* clean Rh(111) surface, surface Rh atom (bonded to 9 Rh, and to 2 C of the adsorbate; 0.1 Å above the adsorbate-free surface's top heavy atom) beside intact adsorbed C2H2, surface concentration Γ = 1.01 nm⁻²: r²SCAN ΔSCF on r²SCAN+rVV10 geometries Fermi-referenced Rh 3d5/2 XPS binding energy calibrated to a single measured peak 307.21 eV, binding energy offset of the rhodium 3d5/2 photoemission peak from the substrate's own peak -0.01 eV, initial-state term of ΔEB(Rh 3d5/2) relative to the substrate line -0.20 eV, relaxation contribution to the Rh 3d5/2 chemical shift with respect to the substrate peak 0.19 eV